DFT results

formula  symmetry  case  theory  remark  result
gas-phase dissociative ionization e⁻ + Ga(NEt2) → Ga + NEt2⁺ (rearranged) + 2 e⁻  -  -  r2SCAN-D4//ωB97X-D3(BJ)  not checked against measurements  0 K thermochemical threshold energy 8.23 eV
methylated amorphous SiO2 with 2.8 Si-CH3/nm² and 1.4 OH/nm² (model of SiOCH)  -  acetylacetone (enol) adsorbed, 1.45 nm² cell  ωB97M-V//r2SCAN+rVV10  not checked against measurements; one patch of a glass that a learned potential made; the slab may have a lower form  adsorption energy for molecular (undissociated) adsorption, negative if favorable -0.87 eV
am-Al2O3 with 7.2 F per nm² of surface  -  top Al atom (originally bonded to 2 O and 2 F) carrying 3 acac (the surface has 3 F fewer), 1.11 nm² cell  r2SCAN+rVV10  a state may be metastable; crowded by its periodic images; one patch of a glass that a learned potential made; the surface is metastable, as it has a lower form  Bader atomic charge of Al 2.61 e; total net charge on the ligands (Bader) -2.62 e; outward displacement of the Al atom 1.87 Å; minimum bond length of the Al atom to the surface 1.81 Å; residual coordination number of the Al atom to the surface 1
a-Si3N4 with an areal density of 4.3 per nm² for NH2 and 4.3 per nm² for NH  -  reaction N-H* + Ru(C6H6)(chd) → N-Ru(chd)(C6H6·H)* (Ru(C6H6)(chd) = (benzene)(1,3-cyclohexadiene)ruthenium), 1.16 nm² cell, gas at 10 Pa  transition-state theory on optB88-vdW//r2SCAN+rVV10  r2SCAN+rVV10 missed its lab check on sticking probabilities; a lower path may exist; its edge-sharing tetrahedra may be unusually reactive; one patch of a glass that a learned potential made; the slab has a lower form; with estimated vibrations  log k (base 10, k in s⁻¹) for the surface reaction from the adsorbed state at 250 °C -3.3
wurtzite Al0.67Sc0.33N with B on 8.33% of the cation sites  -  (0001) film at +2% biaxial strain, one quasi-random Al28Sc16B4N48 cell  DFT (LDA)  the same calculation in r2SCAN+rVV10 missed its lab check  in-plane optical dielectric constant (perpendicular to c) 5.60; out-of-plane optical dielectric constant (parallel to c) 6.00
Hf_W point defect in suspended monolayer 2H-WS2  -  -  hybrid DFT (HSE06)  such sites, shapes and spins missed their lab check  nearest-neighbour Hf–S distance in charge state +1 2.50 Å; Bader charge of the Hf atom in charge state +1 2.01 e; nearest-neighbour Hf–S distance in charge state 0 2.49 Å; Bader charge of the Hf atom in charge state 0 1.99 e; total spin moment, charge state -1 1 μ_B; nearest-neighbour Hf–S distance in charge state -1 2.50 Å
a free-standing (010) film of 10 cation layers cut from β (C2/m) Ga2O3  -  indexed on a 12.2 × 3.0 × 5.8 Å cell, at -2% biaxial strain, bare  r2SCAN on r2SCAN+rVV10 geometries  not checked against measurements  E_surf (mean of both faces, relative to the equally strained crystal) 1.73 J m⁻²; energy relative to the bulk β (C2/m) phase without strain 389.2 meV per cation; energy of the equally strained crystal that it was cut from relative to the bulk β (C2/m) phase without strain 31.2 meV per cation; magnitude of the vacuum potential step across the slab 0.00 eV
borophosphosilicate glass with three B and two P to 14 Si (modelled as Si28B6P4O75)  -  reaction B-O + HF → B-F + H-O of one molecule with one B-O bond, at one 1.35 Å bond picked as typical, with the attacked B bonded to 3 O, and the leaving O to 1 B and 1 Si at an angle of 142° to the bond  transition-state theory on r2SCAN+rVV10  not checked against measurements; the glass is a bond-switching model; the highest of 2 saddles; no tunnelling or back reaction  lg A at 25 °C (prefactor A in s⁻¹, incl. ZPVE contribution) 13.3; log10(k/s⁻¹) at 400 °C, with the molecule already next to the bond 3.4; log₁₀ of the pseudo-first-order rate constant per bond in s⁻¹, in equilibrium with gas at 1 bar and 400 °C 0.0; lg A at 400 °C (prefactor A in s⁻¹, incl. ZPVE contribution) 12.4; log10(k/s⁻¹) at 900 °C, with the molecule already next to the bond 6.9; log₁₀ of the pseudo-first-order rate constant per bond in s⁻¹, in equilibrium with gas at 1 bar and 900 °C 2.4
ε-InAu3  -  with the a axis shorter than b  DFT (r2SCAN)  not checked against measurements  ρ₀λ product along a (constant mean free path approximation) 8.38 ×10⁻¹⁶ Ω m²; ρ₀λ product along b (constant mean free path approximation) 9.36 ×10⁻¹⁶ Ω m²; (ρ₀λ)_c, constant mean free path 10.8 ×10⁻¹⁶ Ω m²; product of bulk resistivity and electron mean free path, averaged over current directions, with constant mean free path 9.40 ×10⁻¹⁶ Ω m²
cubic AlRu  Pm-3m  in tension along [111], other stresses relaxed  DFT (r2SCAN)  not checked against measurements; run without spin, though a magnetic state lies lower at the highest stress; in r2SCAN an instability sets in before the peak  critical engineering strain εc at peak tensile stress 17.5 %
interstitial H near the a-ZrO2/a-SiO2 interface  -  4.6 Å into the amorphous ZrO2 from interface 1, bonded to 1 O at charge +1, bonded to 3 Zr at charge -1  hybrid DFT (HSE06)  one site in one model  net magnetic moment (spin only) in charge state +1 0.00 μ_B; shortest bond length of the H atom, to O, charge state +1 0.968 Å; IAO charge on the hydrogen atom (q = +1) 0.40 e
tetragonal (P42/nmc) HfO2 with Te on 3.12% of the cation sites  -  stress-free, one quasi-random Hf31TeO64 cell  r2SCAN+rVV10  the tetragonal cell is distorted, and is tetragonal only on average; the cell is held, and may deform if free; the atoms moved further after the cell was relaxed, which leaves some stress  effective polar phonon frequency 174 cm^-1
SiH3⁻ formation from gaseous B(SiH3)2 by electron-induced ion-pair dissociation, leaving B(SiH3)⁺  -  -  CCSD(T)//ωB97X-D3(BJ)  not checked against measurements  0 K thermochemical threshold energy 10.07 eV
bare (110) face of NiAl  -  N atom (bonded to H and 2 C, and to Al of the surface) of intact adsorbed HNMe2, coverage 1.08 per nm²  PBEsol ΔSCF on r2SCAN+rVV10 geometries  not checked against measurements  core-level N 1s binding-energy shift (relative to N bonded to H and 2 C in gaseous HNMe2, after adding the adsorbate-free surface's work function) 0.22 eV
hydroxylated wurtzite ZnO(0001) with a bridging OH density of 5.6 × 10¹⁴ cm⁻²  -  Zn atom (in C2H5O3Zn; bonded to C, and to 2 O of the surface) of the adsorbed product of the step O-ZnEt* + O3 → O-Zn(CH2CH2-OOOH)* (earlier: ZnEt2 binds at O-H and loses Et as C2H6), coverage 0.92 per nm²  r2SCAN on r2SCAN+rVV10 geometries  the slab has an unscreened polarization field; the product may have lower forms  ground-state partial charge on Zn from Bader analysis 1.03 e; Q_Bader of Zn (final state, incl. core-hole charge) 1.58 e; adsorbate's uptake of Bader electrons in response to core ionisation (overstates the charge transfer) 0.26
a-InGaZnO4 at a low density of 4.75 g/cm³  -  O atom (bonded to 2 Ga and 1 Zn at 1.81 to 1.96 Å) (the higher in coupling of 2 such), defect-free, quenched sample 5  LAK on r2SCAN geometries  such values missed their lab check; a learned potential made the glass  C_Q(¹⁷O) 4.59 MHz